Simulation summary

* H-covered Si(110) with one adatom bound to each topmost Si, etch step (*Si)(*SiH)2SiH + HBr(g) → (*Si)(*SiH)2SiBr + H2(g) (HBr replacing H), simulation box with 1.25 nm² in-plane area: RPBE//r²SCAN+rVV10 (remark: not checked against measurements) adsorption energy before reaction (negative if bound) 0.04 eV, reaction energy (from the separated reactants to the separated products) -0.57 eV, reaction energy (from the separated reactants to the adsorbed products, before desorption) 0.41 eV